r2SCAN run on BeLaSi in P-6m2, no. 187 finished: density = 4.77 g/cm³, states at Fermi level = 0.35 per eV per atom
r2SCAN run on As8O11 in P1 finished: density = 4.00 g/cm³, energy above competing phases = 36 meV/atom, cohesive energy = 4.04 eV/atom
r2SCAN+rVV10 run on Cu3KSe2 in P-3m1, no. 164 finished: density = 4.39 g/cm³, energy above competing phases = 75 meV/atom, cohesive energy = 3.58 eV/atom
r2SCAN run on AuThSi in I41md, no. 109 finished: density = 11.36 g/cm³, energy above competing phases = -27 meV/atom, cohesive energy = 5.53 eV/atom, states at Fermi level = 0.70 per eV per atom
r2SCAN run on PdPbF4 in I4/mcm, no. 140 finished: density = 6.90 g/cm³, energy above competing phases = -4 meV/atom, cohesive energy = 3.73 eV/atom [observed: density = 6.92 g/cm³ (KBrF4 type, X-ray)]
r2SCAN+rVV10 run on Li2PtH4 in P42/mnm finished: density = 5.47 g/cm³, energy above competing phases = 11 meV/atom, cohesive energy = 3.12 eV/atom
r2SCAN run on AlGaNa2Si2O8 in P-4, no. 81 finished: density = 2.91 g/cm³, energy above competing phases = 29 meV/atom, cohesive energy = 5.62 eV/atom
r2SCAN+rVV10 run on Mg2NCl (magnesium nitride chloride) in R-3m, no. 166 finished: density = 2.95 g/cm³, energy above competing phases = -9 meV/atom, cohesive energy = 3.88 eV/atom
r2SCAN run on Re2H in P-3m1, no. 164 finished: density = 19.96 g/cm³, energy above competing phases = 17 meV/atom, cohesive energy = 5.79 eV/atom, states at Fermi level = 0.37 per eV per atom
r2SCAN+rVV10 run on Ac2PdSb2Te2 in P4mm finished: density = 8.20 g/cm³, energy above competing phases = 54 meV/atom, cohesive energy = 4.57 eV/atom, states at Fermi level = 0.32 per eV per atom
r2SCAN run on CsGeIO6 in P312, no. 149 finished: density = 4.70 g/cm³, energy above competing phases = 28 meV/atom, cohesive energy = 3.69 eV/atom
r2SCAN run on As2O5 in P212121 finished: density = 4.45 g/cm³, energy above competing phases = -144 meV/atom, cohesive energy = 4.06 eV/atom [observed: cohesive energy = 4.0329 eV per atom (0 K); As2O5 (phase not stated): density = 4.32 g/cm³ (amorphous powder)]
r2SCAN run on Bi2TlKS4 in P2/m, no. 10 finished: density = 6.00 g/cm³, energy above competing phases = -1 meV/atom, cohesive energy = 3.13 eV/atom
r2SCAN run on PbCsSF in Pmn21, no. 31 finished: density = 5.88 g/cm³, energy above competing phases = 30 meV/atom, cohesive energy = 3.56 eV/atom
LDA run on Li3BN2 (lithium nitridoborate) in C2/m, no. 12 finished: density = 1.90 g/cm³ [observed: Li3BN2 (α, tetragonal, P42212): density = 1.747 g/cm³ (calculated from X-ray cell)]
r2SCAN run on AlNaTe2 in Pna21, no. 33 finished: density = 3.68 g/cm³, energy above competing phases = 10 meV/atom, cohesive energy = 3.13 eV/atom